Formula  System  Functional  Remark  E_TS − E(separated reactants) [eV]
amorphous SiO2 surface bearing 4.1 OH groups per nm²  reaction [C4H9O3P]H* + Hf(NMe2)4 → [C4H9O3P]Hf(NMe2)3* + HNMe2 (Hf(NMe2)4 = tetrakis(dimethylamido)hafnium) at a full inhibitor layer of butylphosphonic acid (bound by BuPO3H2 + OH* → PC4H10O3* + H2O; 3.4 per nm²), 1.45 nm² periodic slab model  rev-vdW-DF2//r²SCAN+rVV10  not checked against measurements; one patch of a glass that a learned potential made; the slab has a lower form; the top may be a constrained point on the way into the layer  -0.29